Task: estimate the r2SCAN-L result for 1T-tantalum diselenide.
Answer: electronic density of states near the Fermi level (within about 0.2 eV) 0.542 states/eV per atom and mean magnitude of the group velocity on the Fermi surface 4.954 10⁵ m/s

Task: estimate the optB86b-vdW result for Mo4Rh (R-3m, rhombohedral).
Answer: E_f 0.1 eV per atom

Task: estimate the r2SCAN-L result for Mo2Al (I4/mmm, tetragonal).
Answer: E_f -0.2 eV per atom

Task: estimate the hybrid DFT (HSE06) result for CaAu2 (Imma, orthorhombic).
Answer: electronic density of states near the Fermi level (within about 0.2 eV) 0.272 states/eV per atom

Task: estimate the TM result for HfFe4Pd (F-43m, cubic).
Answer: electronic density of states near the Fermi level (within about 0.2 eV) 0.848 states/eV per atom, spin polarization P close to the Fermi level -30.53 % and maximum spin magnetic moment on a single atom 2.196 μ_B

Task: estimate the hybrid DFT (HSE06) result for BaScSe2F (P4/mmm, tetragonal) (at the lattice parameters of BaScS2F).
Answer: calculated minimum direct energy gap 2.003 eV

Task: estimate the PET-OMAD-S (machine-learned potential) result for Zn2GaPN4 (I-4, tetragonal).
Answer: modulus of rigidity (Hill average) 93.36 GPa, isotropic Young's modulus in the Voigt–Reuss–Hill (VRH) scheme 240.3 GPa, elastic stiffness c11 274.3 GPa, elastic stiffness c12 137.1 GPa, elastic stiffness c13 155.0 GPa and elastic stiffness c33 250.3 GPa

Q: What does vdW-DF-cx give for TaWMoN3 (R3, rhombohedral) (remark: doubtful: it includes the strain energy of another functional's geometry)?
A: The E_f is -0.8 eV per atom.

Q: What does DFT (r2SCAN) give for ZrTa2AlC2 (P63mc, hexagonal)?
A: The basal-plane resistivity due to electron-phonon scattering at 300 K is 24.60 μΩ cm, the ρph(300 K) along c is 51.80 μΩ cm, the electron-phonon coupling constant λ is 0.333 and the electronic mean free path ℓ at 300 K is 7.327 nm.

Q: What does DFT (r2SCAN) give for MgCdZnO3 (P63mc)?
A: The calculated E_gap is 1.0 eV.

Q: What does SevenNet-0 (machine-learned potential) give for Zr3Ti2NbN6 (C2/m)?
A: The E_f is -1.6 eV per atom.

Task: estimate the PET-OMat-S (machine-learned potential) result for La4N2S2Se (C2/m, monoclinic).
Answer: B0 59 GPa